First-principles data

tetragonal N1 Sc2 Sn1 Ti1 (P4/mmm, tetragonal) | BEEF-vdW | DOS within ~0.2 eV of EF: 0.876 states/eV per atom
tetragonal Hf1 Mg2 Y3 (P4/mmm, tetragonal) | HSE06 | softest optical mode frequency at q = 0 (negative if unstable): 68.74 cm⁻¹
stannite Cu2HgSnSe4 (I-42m), +1.5% uniaxial strain along [110] | SevenNet-l3i5+D3(BJ) (machine-learned potential) | strain energy: 0.790 meV/atom | uniaxial stress σ (positive in tension): 0.698 GPa
orthorhombic Al3 Mo1 (Fmmm, orthorhombic) | PET-OMat-S (machine-learned potential) | Γ-point frequency of the computational cell's topmost phonon branch: 397.5 cm⁻¹